* NbTiMoN3 [Amm2, No. 38], +1.6% biaxial strain in the (001) plane: LDA electronic DOS in a window of about ±0.2 eV centered on the Fermi energy 0.115 states/eV per atom, strain energy 12.15 meV/atom, direction-averaged in-plane stress σ_ip (positive for tension) 12.41 GPa
* BaAu5 [P6/mmm, No. 191], +1.5% uniaxial strain along [1-100]: PBEsol+SOC (remark: doubtful: the k-mesh, or the interpolation on it, may be too coarse) electronic DOS in a window of about ±0.2 eV centered on the Fermi energy 0.452 states/eV per atom
* MnFeTi2O6 [R3]: WC electronic DOS in a window of about ±0.2 eV centered on the Fermi energy 0.401 states/eV per atom, spin polarization around the Fermi energy 92.75 %, maximum site-projected spin moment 3.858 Bohr magnetons
* TaSTe [R3m, No. 160], on the lattice of ReSTe: SCAN electronic DOS in a window of about ±0.2 eV centered on the Fermi energy 1.512 states/eV per atom, mean carrier speed at the Fermi energy 1.669 10⁵ m/s
* Au2AgSn [P-6m2], -2% biaxial strain in the (0001) plane: LAK electronic DOS in a window of about ±0.2 eV centered on the Fermi energy 0.400 states/eV per atom
* Ni: PBE electronic DOS in a window of about ±0.2 eV centered on the Fermi energy 1.695 states/eV per atom, mean carrier speed at the Fermi energy 2.758 10⁵ m/s, spin polarization around the Fermi energy -79.49 %, Voigt–Reuss–Hill shear modulus 93.83 GPa, E_VRH 243.0 GPa, elastic tensor component C11 274.3 GPa; vs experimental value: shear modulus = 77 GPa (approximate), Young's modulus = 207 GPa, C11 = 250 GPa (rounded values)
* FeCo4Ni [P3m1, No. 156], -0.5% biaxial strain in the (0001) plane: optB88-vdW electronic DOS in a window of about ±0.2 eV centered on the Fermi energy 0.964 states/eV per atom, spin polarization around the Fermi energy -57.75 %, maximum site-projected spin moment 2.315 Bohr magnetons, strain energy 0.754 meV/atom, direction-averaged in-plane stress σ_ip (positive for tension) -2.134 GPa
* SrAlSn [P-6m2, No. 187]: AM05 electronic DOS in a window of about ±0.2 eV centered on the Fermi energy 0.381 states/eV per atom, mean carrier speed at the Fermi energy 6.574 10⁵ m/s
* rocksalt ScN [Fm-3m, No. 225], +2.25% shear strain between [110] and [001]: PW91 electronic DOS in a window of about ±0.2 eV centered on the Fermi energy 0.022 states/eV per atom, strain energy 3.077 meV/atom, stress in shear 3.783 GPa
* Si5CGe4 [R3m, No. 160]: PBEsol electronic DOS in a window of about ±0.2 eV centered on the Fermi energy 0.091 states/eV per atom
* NbCoCu [Imma, No. 74], -2.4% uniaxial strain along [001]: r2SCAN electronic DOS in a window of about ±0.2 eV centered on the Fermi energy 0.907 states/eV per atom, spin polarization around the Fermi energy 0.06 %, maximum site-projected spin moment 1.698 Bohr magnetons, strain energy 2.900 meV/atom, uniaxial stress (+ tensile, − compressive) -3.055 GPa
* ZrHfCN [R3m], on the lattice of ZrTaCN: WC electronic DOS in a window of about ±0.2 eV centered on the Fermi energy 0.233 states/eV per atom, mean carrier speed at the Fermi energy 8.640 10⁵ m/s
* WS3 [Pm-3m, No. 221]: PBEsol electronic DOS in a window of about ±0.2 eV centered on the Fermi energy 0.637 states/eV per atom, mean carrier speed at the Fermi energy 5.376 10⁵ m/s
* Mo2N [I41/amd], +3.6% biaxial strain in the (001) plane, other dimensions held: PBEsol electronic DOS in a window of about ±0.2 eV centered on the Fermi energy 0.727 states/eV per atom, strain energy 66.62 meV/atom, direction-averaged in-plane stress σ_ip (positive for tension) 22.84 GPa
* Bi2RuFeO6 [R3, No. 146]: r2SCAN electronic DOS in a window of about ±0.2 eV centered on the Fermi energy 0.499 states/eV per atom, spin polarization around the Fermi energy 59.99 %, maximum site-projected spin moment 3.965 Bohr magnetons
* ordered W0.5Mo0.5N [P-3m1, No. 164], +2% biaxial strain in the (0001) plane: revTPSS electronic DOS in a window of about ±0.2 eV centered on the Fermi energy 0.431 states/eV per atom, mean carrier speed at the Fermi energy 7.255 10⁵ m/s
* B2NAs [P3m1]: LDA electronic DOS in a window of about ±0.2 eV centered on the Fermi energy 0.047 states/eV per atom
* Co2NiIn [I4/mmm, No. 139]: PBE electronic DOS in a window of about ±0.2 eV centered on the Fermi energy 1.317 states/eV per atom, mean carrier speed at the Fermi energy 2.237 10⁵ m/s, spin polarization around the Fermi energy -73.47 %, maximum site-projected spin moment 1.467 Bohr magnetons
* Ta2TiVC4 [Pmmm, No. 47], +1.6% biaxial strain in the (010) plane, other dimensions held: PBEsol electronic DOS in a window of about ±0.2 eV centered on the Fermi energy 0.387 states/eV per atom, strain energy 12.52 meV/atom, direction-averaged in-plane stress σ_ip (positive for tension) 12.12 GPa
* L12 NiPt3: LDA electronic DOS in a window of about ±0.2 eV centered on the Fermi energy 1.587 states/eV per atom, spin polarization around the Fermi energy -39.95 %, maximum site-projected spin moment 0.632 Bohr magnetons
* Au3Ag2In2Sn3 [Pm]: SCAN electronic DOS in a window of about ±0.2 eV centered on the Fermi energy 0.382 states/eV per atom
* NbWS4 [Cm, No. 8], +2.4% biaxial strain in the (100) plane: GFN1-xTB (tight binding) electronic DOS in a window of about ±0.2 eV centered on the Fermi energy 0.834 states/eV per atom, direction-averaged in-plane stress σ_ip (positive for tension) 3.936 GPa
* cubic TiC: PBEsol electronic DOS in a window of about ±0.2 eV centered on the Fermi energy 0.149 states/eV per atom, Voigt–Reuss–Hill shear modulus 188.3 GPa, E_VRH 457.2 GPa, elastic tensor component C11 556.3 GPa, elastic tensor component C12 121.7 GPa, elastic tensor component C44 171.1 GPa; vs experimental value: shear modulus = 182 GPa (cubic, polycrystal, 293 K, isotropic average from single-crystal data), Young's modulus = 430 GPa (rocksalt), C11 = 500 GPa (NaCl structure), C12 = 113 GPa (cubic, single crystal, 298 K), C44 = 180.9 GPa (single crystal, 298 K)
* ordered Ge0.4Sn0.6 [R-3m, No. 166]: AM05 electronic DOS in a window of about ±0.2 eV centered on the Fermi energy 0.168 states/eV per atom
* In2SbAsSeTe5 [Pm, No. 6], -1% biaxial strain in the (001) plane: PBE+D3(BJ) electronic DOS in a window of about ±0.2 eV centered on the Fermi energy 0.238 states/eV per atom, strain energy 1.245 meV/atom, direction-averaged in-plane stress σ_ip (positive for tension) -0.697 GPa
* AuCu2AsSe3S [Cm, No. 8], +1.5% uniaxial strain along [001]: PBE electronic DOS in a window of about ±0.2 eV centered on the Fermi energy 0.557 states/eV per atom, strain energy 0.348 meV/atom, uniaxial stress (+ tensile, − compressive) 0.375 GPa
* Zr2Ge2PCl [P4mm, No. 99]: PBE (remark: doubtful) electronic DOS in a window of about ±0.2 eV centered on the Fermi energy 0.193 states/eV per atom
* Sr2BiNbO6 [P4/mmm]: LDA electronic DOS in a window of about ±0.2 eV centered on the Fermi energy 0.134 states/eV per atom
* LuAuSn [F-43m], at 1 GPa: PBE+SOC electronic DOS in a window of about ±0.2 eV centered on the Fermi energy 0.091 states/eV per atom
* rocksalt LaSb: PBE electronic DOS in a window of about ±0.2 eV centered on the Fermi energy 0.129 states/eV per atom, Voigt–Reuss–Hill shear modulus 29.13 GPa, E_VRH 73.72 GPa, elastic tensor component C11 126.7 GPa, elastic tensor component C12 15.16 GPa, elastic tensor component C44 18.27 GPa
* ordered HgTe0.6S0.4 [I4/mmm, No. 139]: PBEsol electronic DOS in a window of about ±0.2 eV centered on the Fermi energy 0.461 states/eV per atom
* LaIr5 [P6/mmm, No. 191]: vdW-DF2 electronic DOS in a window of about ±0.2 eV centered on the Fermi energy 1.469 states/eV per atom